First-principles data

formula & symmetry & theory & splitting of the top two valence bands [eV] \\
\hline
ZnSn2Se4 & C2 & r²SCAN+rVV10 & 1.29 \\
ZrHo$_{2}$S$_{5}$ & No. 62 & r2SCAN & 0.11 \\
LuFrF$_{4}$ & No. 15 & r2SCAN & 0.00 \\
Tl2PdI2Br4 & C2/m & r²SCAN+rVV10 & 0.04 \\
tetragonal cerium cadmium protactinium oxide CeCdPa$_{2}$O$_{8}$ & I$\bar{4}$m2, #119 & r2SCAN & 0.10 \\
Al$_{2}$Ag$_{2}$GeS$_{6}$ & No. 12 & r2SCAN & 0.07 \\
PdHgNa$_{2}$F$_{6}$ & No. 1 & r2SCAN & 0.18 \\
DyLa$_{2}$Tl$_{3}$Te$_{6}$ & No. 12 & r²SCAN+rVV10 & 0.85 \\
KSbH$_{2}$Br$_{8}$ & No. 2 & r²SCAN+rVV10 & 0.02 \\
RbIF4 & C2/c & r2SCAN & 0.00 \\
C$_{8}$H$_{11}$Cl$_{2}$CuN$_{2}$ & No. 2 & r²SCAN+rVV10 & 0.19 \\
Rb2Ga2As2O7 & P-3m1 & r2SCAN & 0.00 \\
C$_{20}$H$_{16}$Cl$_{6}$N$_{4}$O$_{4}$ & No. 2 & r²SCAN+rVV10 & 0.67 \\
LiRbB$_{2}$Br$_{8}$ & No. 148 & r²SCAN+rVV10 & 0.00 \\
Mo$_{2}$ScO$_{7}$F & No. 13 & r2SCAN & 0.00 \\
HfFr$_{4}$S$_{4}$ & No. 121 & r²SCAN+rVV10 & 0.00 \\
VLi$_{3}$Se$_{2}$S$_{2}$ & No. 35 & r²SCAN+rVV10 & 0.01 \\
K2Pd(SeO4)2 & P-1 & r2SCAN & 0.02 \\
CdNa$_{2}$Br$_{4}$ & No. 65 & r²SCAN+rVV10 & 0.00 \\
Ca3Rh2(SeO3)6 & R-3c & r2SCAN & 0.00 \\
CsSc$_{3}$Se$_{2}$O$_{6}$F$_{6}$ & No. 164 & r2SCAN & 0.00 \\
C$_{4}$H$_{4}$B$_{2}$N$_{20}$ & No. 2 & r²SCAN+rVV10 & 0.03 \\
SnCl4·8H2O & C2/c & r²SCAN+rVV10 & 0.00 \\
C$_{10}$H$_{8}$CdCl$_{2}$N$_{2}$ & No. 15 & r²SCAN+rVV10 & 0.00 \\